Computed values

Formula; Symmetry; Case; Functional; Remark; Result
3R-NbS2; R3m; +2% uniaxial strain along [11-20]; r2SCAN+D3(BJ); -; "mean magnitude of the group velocity on the Fermi surface 2.177 10⁵ m/s; strain energy per atom 3.582 meV per atom; uniaxial normal stress (compression negative) 2.968 GPa"
TiWB2; Amm2, no. 38; -; v2-sregTM; doubtful; mean magnitude of the group velocity on the Fermi surface 4.590 10⁵ m/s